Relaxed structures from a DFT study of acetylacetone (enol) adsorbed on fluorinated bixbyite Y2O3(111), with 9.3 F per nm²

They can include metastable forms and reference structures, such as a clean host or a free molecule. Learned potentials proposed many of the starting structures, and made any amorphous part.

A slab (C5F18H8O65Y48), relaxed in r2SCAN+rVV10 with the first 40 atoms held:
144
Lattice="14.9658 0 0 -7.4829 12.9608 0 0 0 29" pbc="T T F"
O -0.028 6.558 5
O -1.793 9.699 5
O 1.81 9.658 5.001
O 3.585 6.307 5.317
O -3.818 6.697 5.316
O 0.222 12.912 5.317
O 9.199 3.11 5.449
O 7.665 6.412 5.45
O 10.955 0.029 5.457
O 5.573 3.434 5.451
O 2.027 3.454 5.459
O 9.457 9.473 5.458
Y 7.277 2.026 5.811
Y 9.565 5.29 5.811
Y 5.596 5.64 5.811
Y -0.003 8.639 5.75
Y -1.866 5.791 5.893
Y 3.393 8.45 5.894
Y -1.538 11.675 5.894
Y 11.103 2.109 6.04
Y 3.754 2.286 6.041
Y 1.62 5.535 6.039
Y 7.582 8.562 6.041
Y -3.504 8.785 6.039
Y 1.873 11.597 6.039
Y 0.318 2.337 6.259
Y -5.621 11.512 6.259
Y 5.294 12.068 6.259
O 1.976 0.774 6.368
O 13.301 1.325 6.368
O 7.161 10.857 6.368
O 5.379 0.816 6.641
O 11.563 4.25 6.64
O 5.496 7.889 6.642
O -0.355 4.382 6.806
O 3.86 10.463 6.805
O -3.515 11.072 6.805
O -1.696 7.598 7.076
O 1.743 7.694 7.076
O -0.058 10.624 7.076
O 7.547 2.279 7.981
O 5.677 5.313 7.966
O 9.227 5.397 7.974
O 11.068 1.886 8.212
O 3.571 2.447 8.209
O 7.793 8.623 8.203
O -4.039 8.652 8.339
O 2.051 12.107 8.335
O 0.312 2.216 8.433
O 1.967 5.146 8.366
O -5.743 11.553 8.413
O 5.401 12.142 8.431
Y 2.067 0.863 8.831
Y 11.044 4.179 8.835
Y 5.817 7.455 8.816
Y 7.199 10.734 8.834
Y 5.594 1.314 8.906
Y 13.177 1.362 8.899
Y -0.015 4.36 9.025
Y -3.711 10.757 8.989
Y 3.692 10.799 9.012
Y 9.128 1.175 9.119
Y 7.484 4.317 9.139
Y 3.946 4.468 9.106
Y 9.362 7.3 9.113
Y 1.85 7.296 9.2
Y -2.106 7.706 9.187
Y 0.24 10.911 9.183
O -3.519 12.895 9.606
O 7.253 0.024 9.733
O -1.985 3.465 9.726
O -0.201 6.538 9.706
O 1.93 9.531 9.712
O 5.457 9.512 9.665
O -1.732 9.85 9.673
F -7.481 12.955 9.674
O 11.288 6.239 9.814
O 3.913 6.675 9.82
O 5.681 3.287 9.887
O 9.338 3.309 9.928
O 7.422 6.425 9.943
O 1.913 1.208 11.137
O 7.622 10.691 11.134
O 13.029 1.024 11.257
O 3.575 4.269 11.347
O -3.918 10.685 11.306
O 3.773 11.017 11.341
O 9.424 0.923 11.363
O 0.158 4.214 11.369
O 9.381 7.726 11.355
O 5.571 1.13 11.54
O 1.815 7.45 11.516
O -1.96 7.679 11.489
O 0.088 10.821 11.482
F 11.191 4.324 11.634
F 5.664 7.562 11.616
O 7.464 4.308 11.653
Y 3.748 0.009 11.803
Y 5.621 9.816 11.823
Y -0.09 6.482 11.938
Y -1.843 9.803 11.925
Y -7.442 12.957 11.864
Y 7.433 0.004 11.962
Y -1.788 3.162 12.008
Y 5.556 3.233 12.034
Y 3.656 6.421 12.013
Y -3.746 6.577 12.005
Y 1.911 9.705 11.954
Y 9.27 3.133 12.052
Y 7.559 6.436 12.074
Y 9.327 9.746 12.244
Y 1.868 3.177 12.274
Y 11.251 0.013 12.412
F 11.126 2.247 12.917
F -1.883 5.416 12.913
F 3.818 8.701 12.905
F 5.892 11.767 12.948
F -0.014 8.645 13.034
F -1.997 11.834 12.984
F -5.674 11.971 13.015
O 0.147 1.895 13.126
F 7.582 2.035 13.143
F 5.484 5.456 13.074
F 9.423 5.536 13.09
F 7.433 8.695 13.107
F 3.667 2.127 13.178
F 1.914 5.321 13.226
F -3.841 8.653 13.229
F 1.902 11.805 13.2
H -0.362 2 13.947
O 13.152 2.94 14.389
O 11.782 0.289 14.569
C 12.459 3.108 15.437
H -2.576 5.231 15.358
C 11.313 0.855 15.601
H 2.096 12.597 15.776
C 11.608 2.16 16.029
C -2.376 4.456 16.099
C 10.364 0.027 16.428
H -1.339 4.593 16.416
H 3.422 12.122 16.817
H 11.118 2.475 16.94
H 11.934 4.58 16.958
H 9.923 0.577 17.256
